MnPtSb (F-43m)
functional: DFT (PBE)
lowest optical phonon at the zone centre (negative if imaginary): 161.0 cm⁻¹

orthorhombic LaGe2NbO6 (Amm2)
functional: DFT (PBE)
remark: doubtful
hole mass (harmonic mean over directions): 4.888 m_e

monoclinic TaNb5N6 (tantalum niobium nitride) (C2/m), -1% biaxial strain in the (001) plane
functional: DFT (PBEsol)
density of states within about 0.4 eV of the Fermi level: 0.377 states/eV per atom
mean in-plane stress, positive in tension: -7.258 GPa

orthorhombic Pt4Pd2Ge3 (platinum palladium germanide) (Amm2)
functional: optB88-vdW
calculated band gap: 0.00 eV

rutile-type ZrO2 (P42/mnm)
functional: r2SCAN+rVV10
calculated band gap: 4.03 eV
experiment: ZrO2 (phase not stated): band gap = 5.7 eV (approximate)

tetragonal CuSnO2 (copper tin oxide) (P4mm)
functional: r2SCAN+rVV10
remark: without LO-TO splitting
highest zone-center phonon: 576 cm-1

ZrSe2 (Fm-3m)
functional: r2SCAN+D3(BJ)
density of states within about 0.2 eV of the Fermi level: 0.375 states/eV per atom
mean Fermi velocity: 2.806 10⁵ m/s
energy relative to the P21/c structure: 254.6 meV/atom

orthorhombic intermetallic CuAgAl (Pmmm)
functional: PET-OMat-S (machine-learned potential)
lowest optical phonon at the zone centre (negative if imaginary): -67.13 cm⁻¹